{"formula": "amorphous GaZnO_x (Ga/Zn = 2/1)", "case": "O atom (bonded to 2 Ga and 1 Zn; 3.08 Å from the defect) at interstitial H (charge -1; as H on metal; nearest metals Ga at 1.7 Å, Ga at 1.8 Å, Ga at 3.2 Å, Ga at 3.3 Å and Ga at 3.6 Å)", "xc": "r2SCAN", "remark": "such values missed their lab check; a learned potential made the glass; usually not the lowest form at this charge; includes a lasting rearrangement of the glass", "quadrupole coupling C_Q of ¹⁷O [MHz]": -5.06, "field-gradient asymmetry η": 0.76}
{"formula": "an extra In atom in amorphous SiO2 with one OH group to six Si", "case": "Fermi level at mid-gap", "xc": "DD-PBE0 on r2SCAN geometries", "remark": "not checked against measurements; the glass is a bond-switching model", "most stable charge state [e]": 1}
{"formula": "amorphous InGaZnO4 cooled from the melt at 3 K/ps", "case": "O atom (bonded to 2 Ga and 1 Zn; 2.84 Å from the defect) at an O vacancy holding one H (charge +1; as H on metal; the missing O was bonded to 1 In, 1 Ga and 2 Zn; nearest metals Ga at 1.9 Å, Zn at 2.1 Å, Zn at 2.5 Å, In at 2.6 Å and Ga at 3.5 Å)", "xc": "r2SCAN", "remark": "not checked against measurements; a learned potential made the glass; without the cell's charged background, about 0.2 eV higher per unit of positive charge; with the core hole its sign may differ", "initial-state O 1s binding-energy shift (relative to its element's mean in the defect-free film) [eV]": 0.24, "initial-state O 1s binding-energy shift (relative to the same atom without the defect) [eV]": 0.06}
{"formula": "fourth transition state in the aqueous cleavage of the Si-O bond of Si(OH)3-OSi(OH)3 (a cluster model of SiO2) by HF with H3O⁺", "case": "3 further explicit waters, etchant at 1 mol/L, its parts already together, associative path; at this point: Si-O breaks", "xc": "B3LYP-D4/C-PCM", "Si-O distance (bond to the leaving group) [Å]": 2.215, "magnitude of the imaginary frequency [cm-1]": 119}
{"formula": "the gas-phase reaction Sc(OEt)3 → Sc(OEt)2 + OEt", "xc": "r2SCAN-D4//PBE0-D3(BJ)", "remark": "not checked against measurements", "bond dissociation enthalpy at 298 K [kJ/mol]": 448.5}
{"formula": "COF2 adsorbed on hydroxylated α-Al2O3(0001), with 15.3 bridging OH per nm²", "case": "coverage 0.73 per nm², intact", "xc": "r2SCAN+rVV10", "shortest hydrogen bond (O-H···O, from the surface's H to the acceptor) [Å]": 2.09, "largest change in C-O bond length on adsorption [Å]": 0.009, "largest change in C-F bond length on adsorption [Å]": 0.002}
{"formula": "amorphous InGaO_x (In/Ga = 3/1)", "case": "O atom (of those within 4 Å) whose 1s level changes most at an O vacancy holding one H (charge +1)", "xc": "HSE06 ΔSCF on r2SCAN geometries", "remark": "not checked against measurements; a learned potential made the glass; without the cell's charged background, about 0.2 eV higher per unit of positive charge; some sites include a lasting rearrangement of the glass", "core-level O 1s binding-energy shift (relative to its element's mean in the defect-free film, mean over 12 sites) [eV]": 0.05, "core-level O 1s binding-energy shift (relative to its element's mean in the defect-free film, lowest of 12 sites) [eV]": -0.53, "core-level O 1s binding-energy shift (relative to its element's mean in the defect-free film, highest of 12 sites) [eV]": 0.59, "core-level O 1s binding-energy shift (relative to its element's mean in the defect-free film, mean over the 3 sites where it's bonded to 2 In and 1 Ga) [eV]": -0.05, "core-level O 1s binding-energy shift (relative to its element's mean in the defect-free film, mean over the 4 sites where it's bonded to 4 In) [eV]": -0.13}
{"formula": "the reaction MoO2Cl2* + H* → MoO2Cl* + HCl* on Mo/Si-terminated tetragonal MoSi2(110)", "xc": "harmonic transition-state theory on r2SCAN+rVV10//rev-vdW-DF2", "remark": "the same calculation in rev-vdW-DF2 missed its lab check on barriers; probably too high; only an estimate, as no saddle converged", "log10 of the forward rate constant in s⁻¹ (200 °C, per site at unit coverages)": -3.3, "log10 of the forward rate constant in s⁻¹ (300 °C, per site at unit coverages)": -0.1, "log10 of the forward rate constant in s⁻¹ (400 °C, per site at unit coverages)": 2.2, "log10 of the backward rate constant in s⁻¹ (300 °C, per site at unit coverages)": 10.3}
{"formula": "Σ25 (534)[11-2] symmetric tilt grain boundary in bcc Ta", "xc": "LAK + Landauer transport", "remark": "the same calculation in r2SCAN missed its lab check", "specific resistance [fΩ m²]": 0.654, "mean electron reflection probability [%]": 51.7, "Landauer conductance per area [×10¹⁵ S/m²]": 0.7899}
{"formula": "the gas-phase reaction SiI3N(C(CH3)(NCH3))(CH3) → SiI3NHCH3 + CH3NCCH2", "xc": "r2SCAN-D4//PBE0-D3(BJ)", "remark": "not checked against measurements", "reaction enthalpy at 298 K [kJ/mol]": 158.8}
{"formula": "COH adsorbate on the Al/Ni-terminated NiAl(110) facet", "xc": "optB88-vdW//rev-vdW-DF2", "remark": "the same calculation in rev-vdW-DF2 missed its lab check", "formation energy (against CH4(g), H2O(g) and H2(g)) [eV]": 2.20}
{"formula": "PbS", "sg": "Fm-3m", "case": "cleavage on the (110) plane, with a stepped cut in a cell of 5.98 × 8.45 Å", "xc": "PBEsol on rescaled r2SCAN geometries", "remark": "not checked against measurements; may depend on the slab's thickness", "relaxed work of separation (both faces together, for the lowest structure found in r2SCAN) [J/m²]": 0.737}
{"formula": "diamond cubic Si", "sg": "Fd-3m", "case": "vacancy of Si next to interstitial Li, net spin 3 μB at charge 0 and 2 μB at charge -1", "xc": "HSE06", "remark": "the spin is unsure; such energies were too low in their lab check", "vertical emission energy if radiative (electron capture at charge 0) [eV]": 0.27, "vertical photoionization energy (electron release from charge -1) [eV]": 0.62, "vertical emission energy if radiative (hole capture at charge -1) [eV]": 0.52, "vertical photoionization energy (hole release from charge 0) [eV]": 0.87}
{"formula": "vacancy-compensated Ba-doped Pca2₁ HfO2, Ba on 6.25% of cation sites and vacancies on 3.12% of O sites", "case": "stress-free, one quasi-random Hf30Ba2O62 cell", "xc": "r2SCAN+rVV10", "mean Bader charge of Ba [e]": 1.53, "mean Bader charge of Hf [e]": 2.72, "mean Bader charge of O [e]": -1.36}
{"formula": "an isolated pair of neutral Zn and Ru atoms", "case": "lowest electronic state found, head-on collision, by centre-of-mass energy", "xc": "scalar-relativistic PBE0", "remark": "not checked against measurements", "distance of closest approach (at 1 eV) [Å]": 1.967, "distance of closest approach (at 3 eV) [Å]": 1.807, "distance of closest approach (at 10 eV) [Å]": 1.578, "distance of closest approach (at 30 eV) [Å]": 1.335, "distance of closest approach (at 100 eV) [Å]": 1.064, "distance of closest approach (at 300 eV) [Å]": 0.829}
{"formula": "amorphous In-Ga-Zn oxide (In:Ga:Zn = 2:1:3)", "case": "O atom (bonded to 3 In and 1 Zn at 1.97 to 2.30 Å), defect-free, quenched sample 1", "xc": "HSE06 on r2SCAN geometries", "remark": "such values missed their lab check; a learned potential made the glass", "quadrupole coupling C_Q of ¹⁷O [MHz]": -2.18}